First-principles data

Formula	Functional	Interlayer distance at the interface [angstrom]
Bi(0001) on Ga2O3(010) (β-gallia structure)	r2SCAN+rVV10	2.43
PbF2(111) covered by Bi(0001)	r2SCAN+rVV10	2.76
CaCO3(10−14) covered by Ni(001)	r2SCAN+rVV10	2.05
Hf-terminated SrHfO3(010) covered by Mg(0001)	r2SCAN+rVV10	1.95
Sc2O3(110) covered by Sb(0001)	r2SCAN+rVV10	2.22
Au(001) on NaCl(001) (rock salt structure)	r2SCAN+rVV10	2.99
baddeleyite-structured ZrO2(001) covered by Rh(111)	r2SCAN+rVV10	1.83
Sc2O3(110) covered by Au(001)	r2SCAN+rVV10	2.19